r2SCAN run on Ca2AlRhO6 [P21/c, monoclinic] finished: magnetization M = 0.20 Bohr magnetons per atom
r2SCAN+rVV10 run on La2SnP [Cmcm, orthorhombic] finished: resistivity–mean free path product along the worst axis = 65.7 ×10⁻¹⁶ Ω m²
r2SCAN run on MgSi16O32 [P2/m] finished: atomic volume = 16.9 Å³/atom
r2SCAN run on LaPdZn6 [P4/mmm, tetragonal] finished: hyperbolic bandwidth = 0.00 eV, average interband dielectric loss factor ε″ over the 800–2500 nm band = 56
r2SCAN run on BaZrIr [P4/nmm, tetragonal] finished: reflectivity at 450 nm = 42 %, reflectivity at 550 nm = 40 %, reflectivity at 633 nm = 35 %, reflectivity at 650 nm = 35 %
r2SCAN run on Li2TaNbRu2Si2 [P-4m2] finished: electron band mass = 0.35 m_e
r2SCAN run on Li10Zn4O9 [P42/nmc, tetragonal] finished: average Li Bader charge = 0.88 e, average Zn Bader charge = 1.22 e, average O Bader charge = -1.52 e
r2SCAN run on LiSrBS3 [Pnma] finished: mean Li Bader volume = 3.7 Å^3, mean Sr Bader volume = 18.6 Å^3, mean B Bader volume = 4.4 Å^3, mean S Bader volume = 31.7 Å^3